According to GGA-PBEsol, Zr4Al2CS in P-3m1, trigonal has a mean density of states in a window of roughly ±0.4 eV centred on EF of 0.481 states/eV per atom.
According to GGA-PBEsol, L12 Ti3Al in Pm-3m has a mean density of states in a window of roughly ±0.4 eV centred on EF of 1.118 states/eV per atom.
At the r2SCAN+rVV10 level, ReWMoO9 in P3m1, trigonal shows a mean density of states in a window of roughly ±0.4 eV centred on EF of 0.140 states/eV per atom.
At the r²SCAN level, Nb3HfO8 in Immm, orthorhombic shows a mean density of states in a window of roughly ±0.4 eV centred on EF of 0.282 states/eV per atom.
At the r2SCAN+D3(BJ)-ATM level, VO2(B) in C2/m shows a mean density of states in a window of roughly ±0.4 eV centred on EF of 0.350 states/eV per atom, a spin polarization near the Fermi level of 99.98 % and a maximum local spin moment of 0.952 μB.
According to LDA, Mo6C5 in C2/m has a mean density of states in a window of roughly ±0.4 eV centred on EF of 0.579 states/eV per atom.
At the GGA-PBEsol level, an ultrathin sheet of SnSeTe shows a mean density of states in a window of roughly ±0.4 eV centred on EF of 0.365 states/eV per atom.
At the rev-vdW-DF2 level, epsilon-titanium monoxide (remark: doubtful) shows a mean density of states in a window of roughly ±0.4 eV centred on EF of 0.182 states/eV per atom.
At the r²SCAN level, Sb-site Ge (site 4 of 4) in In5PSb4 in R3m, rhombohedral (on 1 of 12 sublattice sites) (remark: doubtful) shows a mean density of states in a window of roughly ±0.4 eV centred on EF of 0.130 states/eV per atom.
At the r²SCAN level, N substituting for S in NbSnS2 in P63/mmc (1 in 16) (remark: doubtful) shows a mean density of states in a window of roughly ±0.4 eV centred on EF of 0.358 states/eV per atom.
According to GGA-PBEsol, Au2CuSn3 in P-3m1 has a mean density of states in a window of roughly ±0.4 eV centred on EF of 0.327 states/eV per atom.
At the r²SCAN level, a neutral N vacancy (next to 5 Hf and 1 Ti) in Hf2Ti3N5 in I4/mmm (50-atom cell) shows a mean density of states in a window of roughly ±0.4 eV centred on EF of 0.392 states/eV per atom.
According to GGA-PBEsol, a neutral Th-on-Pt antisite (4-fold site) in ThPt2Si2 in P4/nmm (30-atom cell) has a mean density of states in a window of roughly ±0.4 eV centred on EF of 0.391 states/eV per atom.
According to r²SCAN, rock-salt niobium carbide in Fm-3m, cubic has a mean density of states in a window of roughly ±0.4 eV centred on EF of 0.339 states/eV per atom.
According to GGA-PBE, LaNiBN in P4/nmm, tetragonal has a mean density of states in a window of roughly ±0.4 eV centred on EF of 0.433 states/eV per atom.
At the GFN1-xTB (tight binding) level, Ge-site B (site 4 of 7) in SnGe7Si2 in Cm, monoclinic (on 1 of 21 sublattice sites) shows a mean density of states in a window of roughly ±0.4 eV centred on EF of 0.136 states/eV per atom.